Computed values

We ran r2SCAN on C occupying an off-center position inside the Ni vacancy in NiAl in Pm-3m (CsCl-type, supercell with 108 lattice sites) (remark: the lone C has another site of nearly the same energy) and found that its second principal value P_2 of the elastic dipole tensor is 2.2 eV and its maximum principal value of the elastic dipole P_ij is 3.6 eV.